Q: What does r2SCAN give for a Zn atom (bonded to 4 O at 1.93 to 2.01 Å) in non-crystalline Ga-Zn oxide of metal composition Ga:Zn = 1:1 (quenched structure 2, no defects) (remark: such values missed their lab check; a learned potential made the glass)?
A: The C_Q (e²qQ/h) of ⁶⁷Zn is -13.8 MHz and the EFG asymmetry parameter η is 0.62.

Q: What does r2SCAN give for a Zn atom (bonded to 4 O and 1 H; to 4 O without the defect; 1.71 Å from the defect) at interstitial H (charge -1; as H on metal; nearest metals Ga at 1.6 Å, Zn at 1.7 Å, Ga at 3.1 Å, Ga at 3.1 Å and Ga at 3.1 Å) in reduced-density amorphous InGaZnO4 (ρ = 5.53 g cm⁻³) (remark: such values missed their lab check; a learned potential made the glass; usually not the lowest form at this charge)?
A: The C_Q (e²qQ/h) of ⁶⁷Zn is 17.3 MHz and the EFG asymmetry parameter η is 0.24.

Q: What does HSE06 on r²SCAN geometries give for a Zn atom (bonded to 3 O and 1 H; to 4 O without the defect; 1.88 Å from the defect) at an O vacancy holding one H (charge +1; as H on metal; the missing O was bonded to 1 In, 1 Ga and 2 Zn; nearest metals Zn at 1.9 Å, Ga at 1.9 Å, In at 2.2 Å, Zn at 2.4 Å and In at 3.4 Å) in amorphous phase of In-Ga-Zn-O with 1:1:2 cation stoichiometry (remark: such values missed their lab check; a learned potential made the glass)?
A: The C_Q (e²qQ/h) of ⁶⁷Zn is 31.1 MHz.

Q: What does HSE06 on r²SCAN geometries give for a Zn atom (bonded to 5 O; 3.15 Å from the defect) at an O vacancy (charge +2; the missing O was bonded to 3 In and 1 Zn; nearest metals In at 2.1 Å, In at 2.4 Å, Zn at 2.5 Å, In at 2.8 Å and Zn at 3.1 Å) in amorphous phase of In-Ga-Zn-O with 2:1:1 cation stoichiometry (remark: such values missed their lab check; a learned potential made the glass; includes a lasting rearrangement of the glass; the sign means little, as η is near 1)?
A: The C_Q (e²qQ/h) of ⁶⁷Zn is -23.8 MHz.

Q: What does r²SCAN with semicore states give for a Zn atom (bonded to 4 O at 1.87 to 2.35 Å) in amorphous In-Ga-Zn oxide (In:Ga:Zn = 4:2:3) (defect-free, quenched sample 6) (remark: such values missed their lab check; a learned potential made the glass; the sign means little, as η is near 1)?
A: The C_Q (e²qQ/h) of ⁶⁷Zn is -35.2 MHz.

Task: estimate the LAK on r²SCAN geometries result for a Zn atom (bonded to 4 O at 1.89 to 2.00 Å) in amorphous phase of In-Ga-Zn-O with 1:3:6 cation stoichiometry (quenched structure 4, no defects) (remark: such values missed their lab check; a learned potential made the glass).
Answer: C_Q (e²qQ/h) of ⁶⁷Zn -26.6 MHz

Q: What does LAK on r²SCAN geometries give for a Zn atom (bonded to 4 O; 2.37 Å from the defect) at an O vacancy holding one H (charge +1; as H on metal; the missing O was bonded to 1 In and 3 Zn; nearest metals Zn at 1.8 Å, In at 2.1 Å, Zn at 2.4 Å, Zn at 2.4 Å and In at 3.6 Å) in amorphous phase of In-Ga-Zn-O with 5:1:6 cation stoichiometry (remark: such values missed their lab check; a learned potential made the glass)?
A: The C_Q (e²qQ/h) of ⁶⁷Zn is 27.2 MHz.

Q: What does r2SCAN give for a Zn atom (bonded to 4 O; 3.55 Å from the defect) at an O vacancy holding one H (charge -1; as H on metal; the missing O was bonded to 1 In and 2 Zn; nearest metals Zn at 1.9 Å, Zn at 2.2 Å, In at 2.4 Å, In at 2.8 Å and Zn at 3.1 Å) in amorphous phase of In-Ga-Zn-O with 2:1:3 cation stoichiometry (remark: such values missed their lab check; a learned potential made the glass; it may ionize in a larger cell; metals trap two of the electrons, and in HSE06 such forms are almost never as stable as charge +1)?
A: The C_Q (e²qQ/h) of ⁶⁷Zn is 22.9 MHz and the EFG asymmetry parameter η is 0.60.

Q: What does LAK on r²SCAN geometries give for a Zn atom (bonded to 4 O; 2.78 Å from the defect) at an O vacancy holding one H (charge -1; as H on metal; the missing O was bonded to 1 Ga and 2 Zn; nearest metals In at 1.6 Å, In at 1.8 Å, Zn at 1.9 Å, Zn at 3.5 Å and In at 3.6 Å) in amorphous phase of In-Ga-Zn-O with 5:1:3 cation stoichiometry (remark: such values missed their lab check; a learned potential made the glass; it may ionize in a larger cell; metals trap two of the electrons, and in HSE06 such forms are almost never as stable as charge +1)?
A: The C_Q (e²qQ/h) of ⁶⁷Zn is 26.1 MHz.

Q: What does LAK on r²SCAN geometries give for a Zn atom (bonded to 4 O; 3.54 Å from the defect) at interstitial H (charge -1; as a hydroxyl; nearest metals Ga at 2.4 Å, Zn at 2.6 Å, In at 2.8 Å, In at 2.9 Å and Ga at 3.2 Å) in amorphous phase of In-Ga-Zn-O with 1:4:1 cation stoichiometry (remark: such values missed their lab check; a learned potential made the glass; metals trap two of the electrons, and in HSE06 such forms are almost never as stable as charge +1)?
A: The C_Q (e²qQ/h) of ⁶⁷Zn is 22.4 MHz.

Task: estimate the LAK on r²SCAN geometries result for a Zn atom (bonded to 5 O; 2.28 Å from the defect) at an O vacancy holding one H (charge -1; as H on metal; the missing O was bonded to 2 In, 1 Ga and 1 Zn; nearest metals In at 2.0 Å, In at 2.2 Å, Ga at 2.2 Å, Zn at 2.3 Å and Ga at 3.5 Å) in amorphous phase of In-Ga-Zn-O with 1:3:2 cation stoichiometry (remark: such values missed their lab check; a learned potential made the glass; metals trap two of the electrons, and in HSE06 such forms are almost never as stable as charge +1; the sign means little, as η is near 1).
Answer: C_Q (e²qQ/h) of ⁶⁷Zn -8.5 MHz

Q: What does r2SCAN give for a Zn atom (bonded to 4 O; 3.21 Å from the defect) at an O vacancy (charge +2; the missing O was bonded to 3 In and 1 Zn; nearest metals In at 2.4 Å, In at 2.4 Å, In at 2.5 Å, Zn at 2.5 Å and Zn at 3.2 Å) in amorphous In-Ga-Zn oxide (In:Ga:Zn = 4:1:1) (remark: such values missed their lab check; a learned potential made the glass)?
A: The C_Q (e²qQ/h) of ⁶⁷Zn is -13.8 MHz and the EFG asymmetry parameter η is 0.77.

Task: estimate the r²SCAN with semicore states result for a Zn atom (bonded to 4 O at 1.95 to 2.27 Å) in non-crystalline In-Zn oxide of metal composition In:Zn = 1:1 (quenched structure 4, no defects) (remark: such values missed their lab check; a learned potential made the glass).
Answer: C_Q (e²qQ/h) of ⁶⁷Zn 28.2 MHz

Task: estimate the r2SCAN result for a Zn atom (bonded to 4 O; 3.97 Å from the defect) at interstitial H (charge -1; as a hydroxyl; nearest metals Zn at 2.4 Å, Zn at 2.5 Å, Zn at 2.5 Å, Zn at 2.5 Å and Zn at 2.6 Å) in non-crystalline In-Zn oxide of metal composition In:Zn = 1:5 (remark: such values missed their lab check; a learned potential made the glass; it may ionize in a larger cell; metals trap two of the electrons, and in HSE06 such forms are almost never as stable as charge +1).
Answer: C_Q (e²qQ/h) of ⁶⁷Zn 27.1 MHz and EFG asymmetry parameter η 0.67

Q: What does HSE06 on r²SCAN geometries give for a Zn atom (bonded to 5 O; 3.31 Å from the defect) at interstitial H (charge -1; as a hydroxyl; nearest metals Zn at 2.3 Å, In at 2.6 Å, Ga at 2.7 Å, In at 2.8 Å and Ga at 2.8 Å) in amorphous In-Ga-Zn oxide (In:Ga:Zn = 1:1:4) (remark: such values missed their lab check; a learned potential made the glass; it may ionize in a larger cell; metals trap two of the electrons, and in HSE06 such forms are almost never as stable as charge +1)?
A: The C_Q (e²qQ/h) of ⁶⁷Zn is -17.2 MHz.

Task: estimate the HSE06 on r²SCAN geometries result for a Zn atom (bonded to 4 O; 3.20 Å from the defect) at interstitial H (charge +1; as a hydroxyl; nearest metals Zn at 2.4 Å, In at 2.7 Å, In at 2.7 Å, Zn at 2.8 Å and In at 2.9 Å) in non-crystalline In-Zn oxide of metal composition In:Zn = 2:1 (remark: such values missed their lab check; a learned potential made the glass; includes a lasting rearrangement of the glass).
Answer: C_Q (e²qQ/h) of ⁶⁷Zn 25.2 MHz